Within PBEsol on r²SCAN geometries, copper diffusing by the vacancy mechanism in hexagonal TaN in P-6m2 (on Ta's site, paired with a vacancy of Ta) (remark: not checked against measurements) is found to have an Eb(solute–vacancy), with Eb > 0 for attraction of 0.57 eV.

H2O adsorbed on a full inhibitor layer of (dimethylamino)trimethylsilane (bound by SiMe3(NMe2) + H* → SiC3H9* + C2H7N; 0.7 per nm²) on methylated amorphous SiO2 (a model of SiOCH), with 2.8 Si-CH3 and 1.4 OH per nm² (1.45 nm² cell) was studied in transition-state theory on r²SCAN+rVV10 (remark: this method missed its lab check on layers' densities and losses; one patch of a glass that a learned potential made; the slab may have a lower form), where its Arrhenius activation energy of molecular desorption at 250 °C equals 0.23 eV, its log₁₀ of the Arrhenius prefactor for desorption of the intact molecule, in s⁻¹, at 250 °C equals 14.4, its log10 of the first-order rate constant for molecular desorption in s⁻¹ at 150 °C equals 11.6, its log10 of the first-order rate constant for molecular desorption in s⁻¹ at 250 °C equals 12.2, its log10 of the first-order rate constant for molecular desorption in s⁻¹ at 350 °C equals 12.5 and its log10 of the first-order rate constant for molecular desorption in s⁻¹ at 450 °C equals 12.7.

the gas-phase reaction SbH2(NiPr2) → SbH2 + NiPr2 was studied in a collision-limit estimate on ωB97M-V//PBE0-D3(BJ) (remark: not checked against measurements), where its log10 of an upper bound on the high-pressure rate constant in s⁻¹ at 200 °C equals -2.4, its log10 of an upper bound on the high-pressure rate constant in s⁻¹ at 300 °C equals 1.3 and its log10 of an upper bound on the high-pressure rate constant in s⁻¹ at 400 °C equals 3.9.

perovskite SrTiO3 with 1 Ga and 1 Ta both substituting for Ti per 4 formula units (lowest arrangement found, stress-free, space group P4, pseudocubic axes a ≤ b ≤ c) was studied in PBEsol (remark: the same calculation in PBEsol on the r2SCAN+rVV10 structure missed its lab check), where its optical dielectric constant along the a axis equals 5.33, its optical dielectric constant along the b axis equals 5.33 and its optical permittivity ε∞ along c equals 5.34.

the gas-phase electron-impact dissociative ionization e + RuOF → RuO⁺ + F + 2e was studied in ωB97M-V//ωB97X-D3(BJ) (remark: not checked against measurements; a ground state's spin is unsure), where its thermodynamic threshold (T = 0 K) equals 13.13 eV.

A palladium-on-silicon antisite in hexagonal Pd2Si in P-62m (the 1b Si site) was studied in PBEsol + defect scattering theory (remark: not checked against measurements; the crystal distorts easily, so it may depend on the cell; may not be converged with the cell's size; a host atom left its site as it relaxed; may depend on the cell's size), where its Tr(Δρ0)/(3c) (c → 0) equals 92.8 μΩ cm per at.%.

the gas-phase reaction WO2HCl → WO2 + HCl was studied in r²SCAN-D4//PBE0-D3(BJ) (remark: not checked against measurements), where its ΔH_298K for the reaction equals 383.3 kJ/mol.

Within r²SCAN+rVV10//rev-vdW-DF2, the reaction Cu(hfac)(vtms)* → Cu(vtms)* + hfac* on Cu(111) (hfac: hexafluoroacetylacetonate, vtms: vinyltrimethylsilane, SiC5H12) (remark: the same calculation in rev-vdW-DF2 missed its lab check; the top lies below the separated reactants or products) is found to have an activation barrier relative to the adsorbed reactant of 0.09 eV and an ETS relative to the gas-phase reactant of -1.59 eV.

An O atom (bonded to 1 In, 1 Ga and 1 Zn; 2.93 Å from the defect) at an O vacancy holding two H (charge +2; as one H on metal and a hydroxyl; the missing O was bonded to 1 In, 2 Ga and 1 Zn; nearest metals Ga at 1.7 Å, Ga at 2.2 Å, In at 2.4 Å, Zn at 2.5 Å and Zn at 3.6 Å) in amorphous In-Ga-Zn-O (In:Ga:Zn = 1:2:1) was studied in r2SCAN (remark: such values missed their lab check; a learned potential made the glass), where its ¹⁷O C_Q equals 4.78 MHz and its η (EFG) equals 0.70.

Within scalar-relativistic MP2, an isolated pair of neutral Zr and Ba atoms (lowest electronic state found, head-on collision, by centre-of-mass energy) (remark: not checked against measurements) is found to have a minimum internuclear distance at a collision energy of 1 eV of 2.186 Å, a minimum internuclear distance at a collision energy of 3 eV of 2.048 Å, a minimum internuclear distance at a collision energy of 10 eV of 1.830 Å, a minimum internuclear distance at a collision energy of 30 eV of 1.571 Å, a minimum internuclear distance at a collision energy of 100 eV of 1.265 Å and a minimum internuclear distance at a collision energy of 300 eV of 0.979 Å.

A pair made of boron at the carbon position and a silicon-site vacancy in 4H-SiC in P63mc (4H polytype, charge -3, on the Si site with 4 C at 1.88 to 1.89 Å and the C site with 4 Si at 1.88 to 1.90 Å, atom: Si with 3 C at 1.87 to 1.91 Å and 1 B at 1.95 Å, 1.9 Å from the defect) was studied in PBEsol ΔSCF on r²SCAN geometries (remark: such values missed their lab check; the frozen core may make Si's shifts 10 to 20% too large), where its Si 2p binding energy shift with respect to the corresponding site in the pristine bulk equals -1.64 eV and its Si 2p core-level binding energy shift relative to the average over Si sites in the perfect crystal equals -1.62 eV.

Within ωB97M-V//r²SCAN+rVV10 with a CCSD(T) cluster correction, the etch step (*Si)2(*SiH)SiF + H2O(g) → (*Si)2SiF(OH) + *SiH2 (H2O breaking the Si-Si dimer bond) on Si(100)-(2×1), with one H on each dimer atom (1.18 nm² cell) (remark: not checked against measurements) is found to have an energy of adsorption before the reaction step (negative if bound) of -0.28 eV and an energy of the product relative to the separated reactants of -1.17 eV.

Within PBE0-D3(BJ), the gas-phase reaction Ag(NEt2) → Ag + NEt2 is found to have an Ag-N bond distance to the departing ligand in the reactant complex of 2.076 Å, a Wiberg-Mayer bond order to the leaving group (total) of 0.74, an inverse compliance constant of the breaking bond of 159 N/m, a total Bader charge of the departing ligand in the reactant complex of -0.39 e and a De (frozen fragment geometries) of 119 kJ/mol.

Si–N bond cleavage in Si(NH2)2(OH)-NHSiH3 (a silicon nitride cluster model) by HF2⁻ with NH4⁺ in aqueous solution (3 further explicit waters, etchant at 1 mol/L, its parts already together, associative path) was studied in ωB97M-V/SMD//B3LYP-D4 (remark: this method missed its lab check), where its Gibbs energy ΔG of the post-reactive complex relative to the reactants at infinite separation (25 °C) equals -54.7 kJ/mol.

Within transition-state theory on CCSD(T)//PBE0-D3(BJ), the gas-phase reaction SnMe(NMe2)3 + NH3 → Sn(NH2)(NMe2)3 + CH4 (remark: not checked against measurements; the barrier from the reactants' complex may be much higher) is found to have a log10(k′/s⁻¹), with k′ the pseudo-first-order rate constant at 100 Pa co-reactant and 200 °C of -16.7, a log10(k′/s⁻¹), with k′ the pseudo-first-order rate constant at 100 Pa co-reactant and 300 °C of -13.4 and a log10(k′/s⁻¹), with k′ the pseudo-first-order rate constant at 100 Pa co-reactant and 400 °C of -10.9.

Within r2SCAN, an O atom (bonded to 1 In and 3 Zn; to 1 In and 2 Zn without the defect; 3.61 Å from the defect) at interstitial H (charge -1; as a hydroxyl; nearest metals Zn at 2.4 Å, Zn at 2.5 Å, In at 2.6 Å, Zn at 2.7 Å and In at 2.9 Å) in In-Zn-O in the amorphous phase (In:Zn at. ratio 1:5) (remark: not checked against measurements; a learned potential made the glass; it may ionize in a larger cell; metals trap two of the electrons, and in HSE06 such forms are almost never as stable as charge +1; without the cell's charged background, about 0.2 eV higher per unit of positive charge; with the core hole its sign may differ) is found to have an O 1s XPS binding energy shift (initial-state approximation) referenced to the mean of all O sites in the defect-free film of -0.63 eV and an initial-state contribution to the O 1s binding energy shift, referenced to the same atom with no defect present of 0.12 eV.

Within transition-state theory on HSE06-D3(BJ)//r²SCAN+rVV10, the reaction Si-H* + BCl3 → Si-BCl2* + HCl (ligand exchange on a hydrogen-ended surface) on Si0.5Ge0.5(100)-(2×1), with one H on each dimer atom (1.22 nm² cell) (remark: not checked against measurements; one random arrangement of the alloy) is found to have a log k (base 10, s⁻¹) referenced to the adsorbed state, T = 300 °C of 0.2 and a log k (base 10, s⁻¹) referenced to the adsorbed state, T = 400 °C of 2.0.

Within r2SCAN, polar orthorhombic (Pca21) Hf0.5Zr0.5O2 with Ce on 6.25% of the cation sites ((111) film at +3% biaxial strain, one quasi-random Hf15Zr15Ce2O64 cell, uniform polarization reversal with oxygen crossing the cation planes, through Pbcm) (remark: the same calculation in r2SCAN+rVV10 missed its lab check; real films switch at far lower fields) is found to have an intrinsic coercive field for forward switching, from the steepest slope of the energy path of 16.4 MV/cm and a theoretical intrinsic coercivity from the steepest slope of the polarization-reversal path, backward of 16.7 MV/cm.

layer of I adatoms on the Si-terminated (10-12) surface of NbSi2 (1.53 nm² cell) was studied in rev-vdW-DF2 (remark: not checked against measurements), where its mean reaction energy per adsorbate for forming the adlayer from I2(g), at 0.7 nm⁻² equals -1.70 eV, its mean reaction energy per adsorbate for forming the adlayer from I2(g), at 2.6 nm⁻² equals -1.72 eV, its mean reaction energy per adsorbate for forming the adlayer from I2(g), at 3.9 nm⁻² equals -1.65 eV and its mean reaction energy per adsorbate for forming the adlayer from I2(g), at 5.2 nm⁻² equals -1.63 eV.

near-interfacial V_O in a stack of nitrided SiO2 on the polar basal planes of 4H-SiC (4.6 Å into the amorphous SiO2 from interface 1, the Si face, (0001), of 4H-SiC against nitrided SiO2, at a site bonded to 2 Si) was studied in HSE06 (remark: one site in one model; one charge is only metastable; this method missed its lab check), where its defect level (0/-1) above EV of a-SiO2 equals 6.62 eV and its E_CBM(a-SiO2) − ε(0/-1) equals 0.85 eV.

the 8-formula-unit perovskite BaTiO3 cell containing 1 Ca in place of Ti and 1 vacant O site (lowest arrangement found, stress-free, space group P1, pseudocubic axes a ≤ b ≤ c, single domain at 0 K and fixed strain) was studied in PBEsol (remark: the same calculation in r2SCAN+rVV10 missed its lab check; a lower form of the perovskite cell exists; a very soft mode makes the permittivity uncertain along one axis; functionals give different space groups; the cell is polar, so this may be a frozen ferroelectric's response), where its minimum eigenvalue of the total (electronic + ionic) dielectric tensor equals 22.8, its middle principal value of the diagonalised static permittivity tensor equals 26.3 and its largest principal component of the total (electronic + ionic) static dielectric tensor equals 292.

the silver–tantalum neutral-atom pair in isolation (lowest electronic state found, relative to the separate atoms) was studied in scalar-relativistic ωB97M-V (remark: not checked against measurements), where its interaction energy at a separation of 0.4 Å equals 7708.7 eV, its interaction energy at a separation of 0.45 Å equals 5326.7 eV, its interaction energy at a separation of 0.5 Å equals 3756.4 eV, its interaction energy at a separation of 0.6 Å equals 2018.4 eV, its interaction energy at a separation of 0.7 Å equals 1152.5 eV and its interaction energy at a separation of 0.8 Å equals 671.7 eV.

H interstitial at the 30° Shockley partial dislocation in cubic Ge in Fd-3m (Burgers vector 1/6⟨112⟩, line along ⟨110⟩, glide plane (111), core structure: glide set, with its core atoms paired along the line, one defect per 16.1 Å of line) was studied in dielectric-dependent r²SCAN hybrid on r²SCAN geometries (remark: the same calculation in r2SCAN missed its lab check in Si; an electronic state is unsure), where its defect–dislocation interaction energy at EF = Eg/2 above the VBM, attraction counted as positive, charge -1 at the core and +1 in bulk equals 0.68 eV.

Within vdW-DF2, MeSH adsorbed on bare RuAl(110) (coverage 1.00 per nm², intact) (remark: the same calculation in r2SCAN+rVV10 missed its lab check; at best metastable, as a reacted form is lower in r2SCAN+rVV10) is found to have an adsorbate binding energy Eb (more negative = stronger binding) of -0.71 eV.

the gas-phase dissociation AlMe2(OiPr)⁺ → AlMe2⁺ + OiPr was studied in ωB97M-V//ωB97X-D3(BJ) (remark: not checked against measurements), where its dissociation energy at 0 K equals 2.17 eV.

Within HSE06, Au substituting for W in free-standing monolayer 2H-WS2 (remark: such values missed their lab check) is found to have a trap level Et − Ev (1+/0) of 0.56 eV, a trap depth Ec − Et (1+/0) of 1.81 eV, a Fermi-level position of the +1/0 charge-state transition, with the vacuum level as zero of -5.56 eV, a trap level Et − Ev (0/1−) of 1.58 eV, a trap depth Ec − Et (0/1−) of 0.79 eV and a Fermi-level position of the 0/-1 charge-state transition, with the vacuum level as zero of -4.54 eV.

Within HSE06//r²SCAN+rVV10, fluorinated wurtzite ZnO(10-10), with 11.9 F per nm² (remark: the surface is metastable, as it has a lower form; a thin slab's edges, which may be those of its other face) is found to have a VBM vs. vacuum of -8.88 eV and a CBM energy relative to vacuum of -5.81 eV.

Within PBEsol + Landauer transport, B at the Σ7 (321) symmetric tilt boundary with a [-111] tilt axis in bcc tungsten (interstitial, 1.06 solute atoms per nm²) (remark: the same calculation in r2SCAN missed its lab check on pure metals' clean boundaries; may not be converged) is found to have a ΔRA relative to the clean boundary of 0 fΩ m², an area-normalized resistance of 1.10 fΩ m², a mean reflection coefficient for electrons of 50.2 % and a Landauer conductance divided by cross-sectional area of 0.4549 ×10¹⁵ S/m².

The reaction H* + H* → H2(g) (recombinative desorption) at neighbouring atoms of two dimers in one row (Si-H and Si-H) on otherwise clean Si(001)-2×1 with one P atom at the nearest like top-layer site not bonded to the site (2.36 nm² cell) was studied in RPBE//r²SCAN+rVV10 (remark: r2SCAN+rVV10 missed its lab check on barriers; a bare dimer is flat rather than buckled in some state), where its Ea equals 2.09 eV and its reverse reaction barrier relative to the adsorbed product state equals 0.17 eV.

Within LAK on r²SCAN geometries, a Ga atom (bonded to 4 O; 2.88 Å from the defect) at interstitial H (charge -1; as a hydroxyl; nearest metals In at 2.4 Å, In at 2.5 Å, Ga at 2.9 Å, Ga at 2.9 Å and In at 3.1 Å) in amorphous In-Ga-Zn-O (In:Ga:Zn = 4:2:3) (remark: such values missed their lab check; a learned potential made the glass; it may ionize in a larger cell; metals trap two of the electrons, and in HSE06 such forms are almost never as stable as charge +1; includes a lasting rearrangement of the glass) is found to have a quadrupole interaction constant C_Q of the ⁷¹Ga nucleus of 21.9 MHz.

Within LDA, polar Pca2₁ HfO2 with cation-site fractions of 3.12% La and 3.12% Ta (stress-free, one quasi-random Hf30LaTaO64 cell, uniform polarization reversal with oxygen crossing the cation planes, through Pbcm) (remark: not checked against measurements) is found to have an activation barrier for ferroelectric switching of 156.6 meV per formula unit, an energy difference between the reversed and initial states at fixed dopant positions of 0.0 meV per formula unit and a ferroelectric polarization Ps along c, half of the total reversal 2P_s of 67.5 μC/cm2.

Within harmonic transition-state theory on r²SCAN+rVV10//rev-vdW-DF2, the reaction Ni(CO)4* → Ni(CO)3* + CO* on Al/Ni-terminated NiAl(110) precovered with 22.4 Ni per nm² (0.94 nm² cell) (remark: the same calculation in rev-vdW-DF2 missed its lab check on clean surfaces' barriers; may include the slab's own magnetism; may be too fast, as any rise to the separated fragments isn't counted) is found to have a log10 of the reaction probability per gas-surface collision at 300 °C of 0.0.